Calculated properties

Within optB88-vdW, 2H-tantalum disulfide (at 1.5 GPa) is found to have a minimum optical phonon frequency ω_min at the Γ point (imaginary modes negative) of 24.73 1/cm.
Within r²SCAN, HgIn (R-3m, rhombohedral) (remark: doubtful: the k-mesh, or the interpolation on it, may be too coarse) is found to have a minimum optical phonon frequency ω_min at the Γ point (imaginary modes negative) of 62.02 1/cm.
TaW3Si8 (Cmmm, orthorhombic) was studied in PET-OMAD-S (machine-learned potential), where its minimum optical phonon frequency ω_min at the Γ point (imaginary modes negative) equals 114.1 1/cm.
TiTa (Cmmm, orthorhombic) (-2.4% uniaxial strain along [100]) was studied in EAM (force field), where its minimum optical phonon frequency ω_min at the Γ point (imaginary modes negative) equals 71.40 1/cm.
Within PBE, zinc-blende cadmium sulphide (F-43m, cubic) (+3% biaxial strain in the (111) plane) is found to have a minimum optical phonon frequency ω_min at the Γ point (imaginary modes negative) of 197.8 1/cm.
zinc-blende indium nitride (+3% uniaxial strain along [110]) was studied in PBEsol, where its minimum optical phonon frequency ω_min at the Γ point (imaginary modes negative) equals 431.9 1/cm.
hexagonal Na3Sb (P63/mmc) was studied in PET-OMat-S (machine-learned potential), where its minimum optical phonon frequency ω_min at the Γ point (imaginary modes negative) equals 41.42 1/cm.
Within PET-OMAD-S (machine-learned potential), ordered GaSb0.75P0.25 (P-43m, cubic) (on the lattice of In4Sb3P) is found to have a minimum optical phonon frequency ω_min at the Γ point (imaginary modes negative) of 69.03 1/cm.